Calculated properties

Y2Ag2Au [I4/mmm, tetragonal] by r2SCAN → ΔHf -0.54 eV atom⁻¹